CuLi (space group P4/mmm); PBEsol (remark: doubtful: the cell and its end members may not have kept one structure); energy of mixing from Li and Cu in the Fm-3m structure 28.74 meV/atom